DFT results

Fe2Co3Ni3 [P-4m2], +2.25% biaxial strain in the (001) plane, other dimensions held; MACE-MPA-0 (machine-learned potential); strain energy E<sub>s</sub>: 12.49 meV per atom; average in-plane stress (tensile positive): 7.686 GPa